With LAK on r2SCAN geometries, we obtain for a Zn atom (bonded to 6 O; 3.92 Å from the defect) at an O vacancy with one H 2.5 Å away (charge -1; as H on metal; the missing O was bonded to 2 Ga and 2 Zn; the metals nearest to the vacant site are Zn at 1.6 Å, Ga at 2.1 Å, Ga at 2.2 Å, Zn at 2.4 Å and Ga at 3.6 Å) in a-GaZnO (Ga:Zn = 2:1) (remark: such values missed their lab check; a learned potential made the glass; metals trap two of the electrons) a C_Q(⁶⁷Zn) of 6.3 MHz.
Calculations on the band of the antisymmetric deformation of CH3 bonded to Hf (2 modes per cell) at the reacting site after the step O-H* + Hf(MeCp)2Me(OMe) → O-Hf(MeCp)2Me* + MeOH on hydroxylated α-cristobalite SiO2(101) (single silanols, 4.9 OH/nm²) (1.6 nm² cell) with rev-vdW-DF2 (remark: such values missed their lab check in r2SCAN+rVV10; the product may have lower forms) yield an intensity-weighted mean harmonic frequency of 1406 1/cm.
Calculations on Pb-doped SrTiO3 perovskite (4 Pb replacing Sr per 8 f.u.) (one quasi-random cell, stress-free, space group P42mc, pseudocubic axes a ≤ b ≤ c, single domain at 0 K and fixed strain) with GGA-PBEsol (remark: the same calculation in r2SCAN+rVV10 missed its lab check; the cell is polar, so this may be a frozen ferroelectric's response; omits the quantum motion that keeps real SrTiO3 non-polar) yield a secant permittivity along b between ±1 MV/cm of 169, a ΔPb from 0 to 1 MV/cm (E ∥ b) of 14.88 μC/cm2 and a stored energy density ∫E dP from 0 to 1 MV/cm along b of 7.05 J/cm³.
Calculations on a bilayer of WSiGeN4 (N-Si-N-W-N-Ge-N from the bottom) in AbBcBbA CbBaBbC stacking (sites lettered from the bottom, anions in capitals) with r2SCAN+rVV10 (remark: not checked against measurements) yield a vacuum-aligned VBM at Γ (upper-side vacuum) of -5.554 eV, a wavefunction weight on layer 1 from the bottom at the valence band edge Ev of 2 %, a wavefunction weight on layer 2 from the bottom at the valence band edge Ev of 98 %, an EC(K) − E_vac,top of -4.230 eV, a layer-projected weight of the conduction band minimum (CBM) on layer 1 from the bottom of 100 % and a layer-projected weight of the conduction band minimum (CBM) on layer 2 from the bottom of 0.00 %.
With transition-state theory with Eckart tunneling on ωB97M-V//ωB97X-D3(BJ), we obtain for the gas-phase ligand exchange via proton transfer WBr5 + (CH3)3CNH2 → W((CH3)3CNH)Br4 + HBr (remark: this method missed its lab check on rates; strong spin-orbit coupling is left out) a log10 of the per-collision reaction probability at 100 °C in the high-pressure limit of -9.5, a log10 of the per-collision reaction probability at 200 °C in the high-pressure limit of -8.9, a log10 of the per-collision reaction probability at 300 °C in the high-pressure limit of -8.5 and a log10 of the per-collision reaction probability at 400 °C in the high-pressure limit of -8.2.
Calculations on the gas-phase ligand-exchange reaction AlH2F + SiH4 → AlH3 + SiH3F with transition-state theory with Eckart tunneling on ωB97M-V//ωB97X-D3(BJ) (remark: not checked against measurements) yield a log10 of the bimolecular rate constant in cm³/(molecule·s) at 100 °C (high-pressure limit) of -20.6, a log10 of the bimolecular rate constant in cm³/(molecule·s) at 200 °C (high-pressure limit) of -18.9, a log10 of the bimolecular rate constant in cm³/(molecule·s) at 300 °C (high-pressure limit) of -17.8 and a log10 of the bimolecular rate constant in cm³/(molecule·s) at 400 °C (high-pressure limit) of -17.0.
With r2SCAN+rVV10, we obtain for the reaction GaCl3(g) → GaCl2* + Cl* (dissociative adsorption; GaCl2 goes to the P atom and Cl to the Ga atom) at two bonded surface atoms (bare Ga and bare P) on clean GaP(110) slab (1.25 nm² cell) (remark: its k-points omit Γ, so the gap may be too wide) a theoretical band gap of the thin slab before the reaction step (surface states included) of 1.87 eV, a theoretical HOMO–LUMO gap of the thin slab at the TS (including surface states) of 1.90 eV and a theoretical final-state thin-slab band gap (products adsorbed, surface states included) of 1.95 eV.
With r²SCAN, we obtain for a Ga atom (bonded to 5 O; 3.57 Å from the defect) at an O vacancy (charge 0; the missing O was bonded to 1 In, 1 Ga and 1 Zn; nearest metals Ga at 1.7 Å, Zn at 1.9 Å, In at 2.4 Å, Zn at 3.0 Å and Zn at 3.5 Å) in amorphous 4:2:3 indium-gallium-zinc oxide (remark: such values missed their lab check; a learned potential made the glass) a ⁷¹Ga quadrupole coupling constant (C_Q) of 18.8 MHz and an EFG asymmetry parameter η of 0.30.
With HSE06-D3(BJ) on r2SCAN+rVV10 geometries, we obtain for the SnSSe-on-SnSe2 bilayer, with the SnSSe layer ordered S-Sn-Se upward, going from AbC AbC to AbC BcA stacking by sliding (sites lettered from the bottom, anions in capitals, strained to a common lattice) (remark: not checked against measurements) a change in the electrostatic potential offset (upper vacuum plateau minus lower) of 41.7 mV and a reversible 2D polarisation P⊥ (half the absolute change in perpendicular dipole moment per unit area) of 0.185 pC/m.
Calculations on the Al(111)/w-Al0.67Sc0.33N(0001)/Al(111) capacitor in short circuit (8 cation planes thick, ordered alloy with zigzag chains of the rarer cation, fcc Al strained to fit the film, abrupt single-domain model, polarized from bottom to top, with one N vacancy in the layer of cation plane 3 from the bottom, one per 55 Å², neutral cell, planes counted from the interface that the polarization points away from) with r2SCAN+rVV10 (remark: not checked against measurements; an electrode reconstructed) yield a N(EF) in cation plane 7 of 0.0082 per eV per cation and a N(EF) in cation plane 8 of 0.056 per eV per cation.
With r2SCAN+rVV10, we obtain for La-doped polar orthorhombic (Pca2_1) Hf0.5Zr0.5O2 with La on 6.25% of cation sites, compensating vacancies on 1.56% and uncompensated vacancies on 3.12% of the O sites (stress-free, one quasi-random Hf15Zr15La2O61 cell, uniform polarization reversal with the polar and spacer layers swapping roles) (remark: not checked against measurements; an electronic state is unsure; a structure wasn't relaxed in its final electronic state) a ΔE(reversed − initial), same dopant site occupancy of 45.9 meV per formula unit.
With HISS, we obtain for an interstitial C defect in the near-interface region of a SiO2/4H-SiC(1-100) stack (6.2 Å into the 4H-SiC from interface 2, bonded to 1 C + 2 Si at charge +2, bonded to 4 Si at charge -2) (remark: one site in one model; the same calculation in HSE06 missed its lab check) a disproportionation energy U_eff for 2 D^q → D^(q+1) + D^(q−1), q = +1 of 0.76 eV.